First-principles data

| Crystal | Symmetry | System | Method | ΔE_sub [eV] |
|---|---|---|---|---|
| Nb2W2S5Te3 | Pm | Ta substituting for Nb (4-fold site), 1 in 4 | rVV10 | 0.13 |
| SbTaO4 | Pnna | Mo replacing Ta (Mo_{Ta}), site fraction 1/8 | DFT-PBEsol | 3.71 |
| Zr2AuAg | I4/mmm | In replacing Au (In_{Au}), site fraction 1/8 | DFT-PBEsol | 0.37 |
| Ca4PBr5 | C2/m | Sb replacing P (Sb_{P}), site fraction 1/4 | DFT-HSE06 | 0.84 |